{"compound": "Hf4GaSnN2", "space_group": "P-6m2, hexagonal", "method": "SCAN+rVV10", "remark": "doubtful: it includes the strain energy of another functional's geometry", "heat of formation [eV/atom]": -1.2}
{"compound": "Pb4ZnS4Se", "space_group": "R3m, rhombohedral", "method": "HSE06", "heat of formation [eV/atom]": -0.5}